Computed values

With r2SCAN+rVV10, we obtain for Cs2OHBr (P21/m) an effective mass of electrons at an angle of 3° to the normal of the (100) plane of 0.36 m_0, a b-axis electron effective mass of 0.40 m_0 and an effective mass mn* for electrons 3° away from the c axis of 0.41 m_0.
With r2SCAN+rVV10, we obtain for C28H22N8O6 (P-1) a conduction-band effective mass at 10° from [1−11] of 9.9 m_0, a conduction-band effective mass at 16° from the a axis of 12 m_0 and a conduction-band effective mass at 14° from [111] of 49 m_0.